Computed values

Task: estimate the r2SCAN meta-GGA result for Cu2Ge2As3P (C2).
Answer: occupied As 4s band center relative to the Fermi level -10.96 eV, n(As 4p) per atom summed over filled states 3.6, occupied As 4p band center relative to the Fermi level -3.16 eV, n(P 3p) per atom summed over filled states 3.8 and occupied P 3p band center relative to the Fermi level -3.47 eV

Task: estimate the r²SCAN+rVV10 result for ZrInBi$_2$ (No. 123).
Answer: occupied Bi 6s band center relative to the Fermi level -11.09 eV, n(Bi 6p) per atom summed over filled states 3.3 and occupied Bi 6p band center relative to the Fermi level -3.26 eV

Task: estimate the r²SCAN+rVV10 result for Tl$_3$(SeH)$_4$ (No. 2).
Answer: occupied Se 4p band center relative to the Fermi level -2.83 eV

Q: What does r2SCAN meta-GGA give for ScHf$_3$C$_2$Se$_2$ (No. 156)?
A: The occupied Se 4p band center relative to the Fermi level is -4.60 eV.